[PBEsol with a finer k-mesh on r2SCAN+rVV10 geometries] wurtzite Al0.67Sc0.33N(0001) capacitor with short-circuited Mo(110) electrodes, 8 cation planes thick, ordered alloy with zigzag chains of the rarer cation, bcc Mo strained to fit the film, abrupt single-domain model, with 1 N removed and 1 O added for each outermost cation at its top interface, polarized away from the top interface (remark: not checked against measurements; includes any change in the interface's reconstruction): ΔE relative to the stoichiometric interface, N2 and O2 references at 0 K, uncorrected = -2.17 eV per N replaced